Computed values

According to B2GP-PLYP-D3(BJ)//ωB97X-D3(BJ), the gas-phase dissociative electron attachment e⁻ + n-C3F7I → CF2ICF2 + CF3⁻ (parent molecule: heptafluoro-1-iodopropane) (remark: not checked against measurements) has an Eth (thermochemical, 0 K) of 2.06 eV. According to B2GP-PLYP-D3(BJ)//ωB97X-D3(BJ), the gas-phase ion-pair formation e⁻ + SiH3(iBu) → SiH3⁻ + iBu⁺ (rearranged) + e⁻ (remark: not checked against measurements) has an Eth (thermochemical, 0 K) of 8.76 eV.